SCAN0 gives Rb2TiCl4Br2 (No. 139) (+0.8% biaxial strain in the (001) plane) a volume per atom of 29.1 Å³ per atom.
r2SCAN meta-GGA gives GeSi6C (P3m1) a volume per atom of 17.9 Å³ per atom.
MACE-MPA-0 (machine-learned potential) gives YCu5As (P4/mmm) a volume per atom of 16.3 Å³ per atom.
SevenNet-0 (machine-learned potential) predicts that full-Heusler VRu2Si (at 7.5 GPa) (remark: not the ground state) has a volume per atom of 12.8 Å³ per atom.
r2SCAN+rVV10 predicts that BaCa2LaIr (No. 123) has a volume per atom of 37.1 Å³ per atom.
PET-OMAD-S (machine-learned potential) predicts that AlPS2Se2 (No. 1) has a volume per atom of 23.8 Å³ per atom.
GFN1-xTB (tight binding) predicts that ordered BeSe0.5Te0.5 (No. 122) (+0.75% biaxial strain in the (100) plane) has a volume per atom of 19.4 Å³ per atom.
DFT (PBEsol) predicts that ordered Sc0.625Ga0.375N (No. 166) has a volume per atom of 10.5 Å³ per atom.